DFT results

wurtzite GaN, Ga(N) center, charge 0, spin 1, about C3v symmetry, nucleus: Ga with 4 N at 1.95 to 1.96 Å, 3.73 Å from the atom with the most spin, mean of 3 alike; r2SCAN on HSE06 geometries; nuclear quadrupole coupling constant (NQCC) of gallium-69: 3.57 MHz; site spin magnetisation (Voronoi-cell integration): -0.001 electrons